When chromium replacing aluminum (Cr_Al) in wurtzite AlN (charge -2, spin 5/2, about C3v symmetry, nucleus: Al with 4 N at 1.87 to 1.90 Å, 5.3 Å from the atom with the most spin, mean of 6 alike) is calculated with DD-PBE0 on HSE06 geometries (remark: the isotropic part lacks core polarization), the isotropic ²⁷Al HFCC is 1.33 MHz and the axial part b of the aluminum-27 hyperfine interaction (A∥ = A_iso + 2b) is 0.17 MHz.